First-principles data

zinc-blende gallium arsenide, complex formed by an As vacancy and a H interstitial (V_As–H_i), charge +1, spin 1/2, about Cs symmetry, nucleus: As with 4 Ga at 2.44 to 2.48 Å, 2.48 Å from the atom with the most spin, mean of 2 alike / PBEsol on HSE06 geometries (remark: this charge is never the stable one; the isotropic part lacks core polarization; in a test radical the isotropic part was over 25% off the all-electron value) / isotropic ⁷⁵As hyperfine coupling a 48.7 MHz / axial ⁷⁵As hyperfine coupling b (A∥ = a + 2b) 9.32 MHz